{"formula": "ScAlAs2", "sg": "R-3m, No. 166", "case": "Sn atom occupying an Al lattice site (Sn_{Al}), sublattice concentration 1/7", "xc": "DFT (PBE)", "substitution energy E_sub [eV]": 1.0}
{"formula": "Ga2Al2As3Sb(11-20) surface", "sg": "R3m, No. 160", "case": "4.2-Å-thick slab", "xc": "DFT (PBE)", "mean nearest-neighbour distance [Å]": 2.457, "z_max − z_min of the slab's atomic positions [Å]": 3.040, "minimum atomic pair distance r_min [Å]": 2.419}
{"formula": "B4N2AsP", "sg": "Pm, No. 6", "xc": "SevenNet-0 (machine-learned potential)", "average volume per atom [Å³/atom]": 9}
{"formula": "Mg", "case": "(10-11) surface slab, ≈11 Å thick, Mg → Cd substitution at the outermost Mg sites", "xc": "PBE+D3(BJ)", "calculated VBM–CBM gap [eV]": 0.0}